gas-phase dissociative electron attachment e⁻ + ZnEt(SMe) → ZnEt + SMe⁻
functional: ωB97M-V//ωB97X-D3(BJ)
remark: not checked against measurements
thermochemical threshold at 0 K: 1.53 eV

the gas-phase dissociative ionization e⁻ + GeOF → GeO + F⁺ + 2 e⁻
functional: PBE0-D3(BJ)//ωB97X-D3(BJ)
remark: not checked against measurements
thermochemical threshold at 0 K: 20.12 eV

the gas-phase dissociative ionization e⁻ + HfMeF → HfMe + F⁺ + 2 e⁻
functional: CCSD(T)//ωB97X-D3(BJ)
remark: not checked against measurements; the spin-orbit correction may lower a closed shell slightly too much
thermochemical threshold at 0 K: 24.23 eV

gas-phase dissociative electron attachment e⁻ + Hf(vinyl)(OMe)3 → Hf(vinyl)(OMe)2⁻ + OCH3
functional: B2GP-PLYP-D3(BJ)//ωB97X-D3(BJ)
remark: not checked against measurements
thermochemical threshold at 0 K: 5.05 eV

gas-phase dissociative ionization e⁻ + Al(iBu)3 → Al(iBu)2 + iBu⁺ (rearranged) + 2 e⁻
functional: B2GP-PLYP-D3(BJ)//ωB97X-D3(BJ)
remark: not checked against measurements
thermochemical threshold at 0 K: 9.80 eV

dissociative electron attachment to gas-phase Sb(OH)3 forming OH⁻ and Sb(OH)2
functional: PBE0-D3(BJ)//ωB97X-D3(BJ)
remark: not checked against measurements
thermochemical threshold at 0 K: 2.13 eV

gas-phase dissociative ionization e⁻ + Hf(OEt)4 → Hf(OEt)3⁺ + OEt + 2 e⁻
functional: B2GP-PLYP-D3(BJ)//ωB97X-D3(BJ)
remark: not checked against measurements; a structure keeps a stray imaginary mode
thermochemical threshold at 0 K: 10.91 eV

dissociation of an isolated (CH2SiH3)2 molecule into SiH3CHCH2SiH3 and H⁻ upon capture of a free electron, parent molecule: 1,4-disilabutane
functional: CCSD(T)//ωB97X-D3(BJ)
remark: not checked against measurements
thermochemical threshold at 0 K: 3.31 eV

electron-induced ion-pair dissociation of gaseous As2H4 into AsH2⁺ and AsH2⁻, parent molecule: diarsane
functional: PBE0-D3(BJ)//ωB97X-D3(BJ)
remark: not checked against measurements
thermochemical threshold at 0 K: 10.40 eV

the gas-phase dissociative electron attachment e⁻ + RhCp(PF3) → RhCp + PF3⁻
functional: PBE0-D3(BJ)//ωB97X-D3(BJ)
remark: not checked against measurements; a ground state's spin is unsure
thermochemical threshold at 0 K: 2.13 eV

gas-phase dissociative electron attachment e⁻ + Ta(tBu)Cl4 → Ta(tBu)Cl3 + Cl⁻
functional: ωB97M-V//ωB97X-D3(BJ)
remark: not checked against measurements
thermochemical threshold at 0 K: 0.02 eV

dissociative attachment process e + TiClI → Cl + TiI⁻ in the gas phase
functional: CCSD(T)//ωB97X-D3(BJ)
remark: not checked against measurements
thermochemical threshold at 0 K: 3.71 eV

gas-phase dissociative electron attachment e⁻ + GeMeBr3 → GeBr3⁻ + CH3
functional: r2SCAN-D4//ωB97X-D3(BJ)
remark: not checked against measurements
thermochemical threshold at 0 K: -0.84 eV

gas-phase dissociative ionization e⁻ + Hf(MeCp)2Me(OMe) → Hf(MeCp)Me(OMe)⁺ + MeCp + 2 e⁻
functional: PBE0-D3(BJ)//ωB97X-D3(BJ)
remark: not checked against measurements
thermochemical threshold at 0 K: 9.63 eV

gas-phase dissociative electron attachment e⁻ + Ta(NtBu)H2 → TaH2⁻ + NtBu
functional: r2SCAN-D4//ωB97X-D3(BJ)
remark: not checked against measurements; a ground state's spin is unsure
thermochemical threshold at 0 K: 5.51 eV

gas-phase dissociative electron attachment e⁻ + SH(OiPr) → SH + OiPr⁻
functional: r2SCAN-D4//ωB97X-D3(BJ)
remark: not checked against measurements
thermochemical threshold at 0 K: 0.72 eV